{"formula": "hydrogen interstitial near the heterointerface of an amorphous HfO2 film on amorphous SiO2", "case": "0.7 Å into the amorphous SiO2 from interface 2, bonded to 1 O at charge +1, bonded to 1 Hf at charge -1", "xc": "TASK", "remark": "one site in one model; shallow levels aren't counted; its depth differs with its charge", "stable defect charge at EF − EV = 0, with EV that of a-HfO2 [e]": 1, "most stable charge state when EF lies at the CBM of a-HfO2 [e]": -1}
{"formula": "hydrogen interstitial near the heterointerface of an amorphous HfO2 film on amorphous Al2O3", "case": "2.3 Å into the amorphous HfO2 from interface 2, bonded to 1 O at charge +1, bonded to 2 Hf at charge -1", "xc": "r2SCAN", "remark": "one site in one model; shallow levels aren't counted; its depth differs with its charge", "stable defect charge at EF − EV = 0, with EV that of a-HfO2 [e]": 1, "most stable charge state when EF lies at the CBM of a-HfO2 [e]": -1}